ωB97M-V/SMD//B3LYP-D4 predicts that wet-chemical Ge-Si bond oxidation in SiGe (Ge(SiH3)3-SiH3 cluster) by aqueous H2O2 containing NH3 (3 further explicit waters, etchant at 1 mol/L, its parts already together, multistep oxidation) (remark: this method missed its lab check; the change with temperature is unreliable; ωB97M-V's barriers for Ge and SiGe are far above those from measured etch rates) has a Gibbs energy of activation at 80 °C taken as the largest increase from the reactants or any preceding minimum of 73.8 kJ mol⁻¹ and a lg(k/s⁻¹) per bond from Eyring theory at 80 °C and c(preassociated etchant) = 1 mol/L of 2.0.